First-principles data

baddeleyite-type hafnium dioxide, tungsten-zirconium pair (W_Hf–Zr_Hf), charge +1, spin 1/2, about C1 symmetry, nucleus: W with 7 O at 1.91 to 2.21 Å, part of the defect and with the most spin by DFT-HSE06 → net spin on the atom (in its Voronoi cell) 0.764 electrons, net s spin on the atom (in its PAW sphere) 0.042 electrons, net p spin on the atom (in its PAW sphere) 0.003 electrons, net d spin on the atom (in its PAW sphere) 0.743 electrons
a-InGaZnO₄ (low density, 5.24 g/cc), Ga atom (neighbours O at 1.81, 1.83, 1.85 and 1.88 Å; nearest metal Ga at 3.15 Å; 4.76 Å from the defect) at an O vacancy holding one H (charge 0; as H on metal; the missing O was bonded to 2 Ga and 1 Zn; nearest metals Zn at 1.6 Å, Ga at 1.9 Å, Ga at 2.7 Å, Zn at 2.8 Å and Zn at 3.6 Å) by HSE06 on r²SCAN geometries (remark: not checked against measurements; a learned potential made the glass; this method's Ga and In couplings were 30 to 70% too small in two measured radicals; the isotropic part lacks core polarization; this form is never the stable one in HSE06) → isotropic ⁶⁹Ga hyperfine coupling 51.3 MHz, principal ⁶⁹Ga hyperfine value (smallest in size) 48.2 MHz, principal ⁶⁹Ga hyperfine value (middle in size) 48.8 MHz, principal ⁶⁹Ga hyperfine value (largest in size) 56.9 MHz
amorphous In-Ga-O with In:Ga = 3:1, O atom (bonded to 3 In and 1 Ga; 3.91 Å from the defect) at an O vacancy holding one H (charge +1; as H on metal; the missing O was bonded to 3 In and 1 Ga; nearest metals Ga at 2.0 Å, In at 2.1 Å, In at 2.2 Å, In at 2.4 Å and In at 3.6 Å) by LAK on r²SCAN geometries (remark: such values missed their lab check; a learned potential made the glass) → quadrupole coupling C_Q of ¹⁷O 1.86 MHz
lone Pd ad-atom on Ir(111), unreacted with the surface by DFT-PBEsol (remark: the same calculation in r2SCAN+rVV10 missed its lab check) → binding energy against the free atom (positive if bound) 3.97 eV